According to LDA (VWN), Sc5CoGa4 (P4/mmm) has a density of states within about 0.2 eV of the Fermi level of 0.484 states/eV per atom, a spin polarisation near the Fermi level of -4.57 % and a largest spin moment on one atom of 0.565 μB.